Simulation summary

Within DFT-PBEsol, Ga4Al2PBi2Sb3 [P1] is found to have an atomic volume of 28 Å3/atom. Mo3Co5 [Cmmm] was studied in DFT-PBEsol, where its atomic volume equals 12 Å3/atom. Within PET-OMat-S (machine-learned potential), Co4Rh [I4/mmm] is found to have an atomic volume of 12 Å3/atom. Within DFT (r2SCAN), BaSeAsPO8 [Cm] is found to have an atomic volume of 14 Å3/atom. Within SG4, Sn2Rh6Ti3Ge [Immm] is found to have an atomic volume of 15 Å3/atom. Within DFT (r2SCAN), BaHfAu2Ga2 [P-6m2] is found to have an atomic volume of 23 Å3/atom. CrGe2 [Pnma] was studied in DFT (r2SCAN), where its atomic volume equals 14 Å3/atom. Ti5ZrO8 [Cmmm] was studied in DFT-PBEsol, where its atomic volume equals 10 Å3/atom.